Simulation summary

the aqueous half-reaction [Ni(OH)(H2O)5]²⁺ + e⁻ ⇌ [Ni(OH)(H2O)5]⁺ was studied in ωB97M-V/SMD//B3LYP-D4 with 12 explicit outer waters (remark: the method's mean absolute error on like measurements is 0.19 V; a ligand is largely a radical, so the oxidation state is only formal), where its standard electrode potential vs SHE equals 2.23 V.

the aqueous-phase cathodic half-reaction [RuF(OH)2(H2O)3]⁺ + H⁺ + e⁻ → [RuF(OH)(H2O)4]⁺ was studied in PBE0-D3(BJ)/SMD//B3LYP-D4 with 12 explicit outer waters (remark: the method's mean absolute error on like measurements is 0.19 V), where its standard electrode potential vs SHE equals 0.87 V.

Within ωB97M-V/SMD//B3LYP-D4 with no outer waters and a literature proton hydration energy, the aqueous half-reaction [Fe(C6H5O7)(H2O)3] + e⁻ ⇌ [Fe(C6H5O7)(H2O)3]⁻ (ligand, in any protonation state: citrate) (remark: this method missed its lab check; the method's mean absolute error on like measurements is 0.49 V) is found to have a standard electrode potential vs SHE of 0.77 V.

the aqueous half-reaction [Mn(NH3)2(H2O)4]³⁺ + e⁻ ⇌ [Mn(NH3)2(H2O)4]²⁺ was studied in LC-ωPBE-D3(BJ)/SMD//B3LYP-D4 with no outer waters and a literature proton hydration energy (remark: the same calculation in ωB97M-V/SMD missed its lab check; the method's mean absolute error on like measurements is 0.44 V), where its standard electrode potential vs SHE equals 1.70 V.

Within ωB97M-V/SMD//B3LYP-D4 with no outer waters, the aqueous half-reaction [AsO(OH)3] + 2 H⁺ + 2 e⁻ ⇌ [As(OH)3] + H2O (remark: this method missed its lab check; the method's mean absolute error on like measurements is 0.49 V) is found to have a standard electrode potential vs SHE of 0.65 V.

the aqueous half-reaction [Ni(OH)3(H2O)3] + H⁺ + e⁻ ⇌ [Ni(OH)2(H2O)4] was studied in ωB97M-V/SMD//B3LYP-D4 with no outer waters (remark: this method missed its lab check; the method's mean absolute error on like measurements is 0.49 V), where its standard electrode potential vs SHE equals 1.85 V.

the aqueous half-reaction [RuF3(H2O)3]⁺ + e⁻ ⇌ [RuF3(H2O)3] was studied in PBE0-D3(BJ)/SMD//B3LYP-D4 with 12 explicit outer waters (remark: the method's mean absolute error on like measurements is 0.19 V), where its standard electrode potential vs SHE equals 1.04 V.

Within PBE0-D3(BJ)/SMD//B3LYP-D4 with 12 explicit outer waters, the aqueous half-reaction [SeO2(OH)2] + 2 H⁺ + 2 e⁻ ⇌ [SeO(OH)2] + H2O (remark: the method's mean absolute error on like measurements is 0.19 V; a structure keeps a stray imaginary mode; a species often fell apart among outer waters) is found to have a standard electrode potential vs SHE of 1.03 V.

Within PBE0-D3(BJ)/SMD//B3LYP-D4 with no outer waters and a literature proton hydration energy, the aqueous half-reaction [Ru(C2H3N3)(H2O)5]³⁺ + e⁻ ⇌ [Ru(C2H3N3)(H2O)5]²⁺ (ligand, in any protonation state: 1,2,4-triazole) (remark: the same calculation in ωB97M-V/SMD missed its lab check; the method's mean absolute error on like measurements is 0.38 V) is found to have a standard electrode potential vs SHE of 0.73 V.

the electrode reaction [SnF3(H2O)3]⁺ + 2 e⁻ = [SnF3]⁻ + 3 H2O in water was studied in ωB97M-V/SMD//B3LYP-D4 with 12 explicit outer waters (remark: the method's mean absolute error on like measurements is 0.19 V), where its standard electrode potential vs SHE equals 0.04 V.

Within ωB97M-V/C-PCM//B3LYP-D4 with no outer waters and a literature proton hydration energy, the aqueous half-reaction [MoOF5]⁻ + e⁻ ⇌ [MoOF5]²⁻ (remark: the same calculation in ωB97M-V/SMD missed its lab check) is found to have a standard electrode potential vs SHE of 0.81 V.

Within r²SCAN-D4/SMD//B3LYP-D4 with 12 explicit outer waters, the aqueous half-reaction [Cu(OH)3(H2O)] + H2O + H⁺ + e⁻ ⇌ [Cu(OH)2(H2O)3] (remark: the method's mean absolute error on like measurements is 0.30 V) is found to have a standard electrode potential vs SHE of 1.54 V.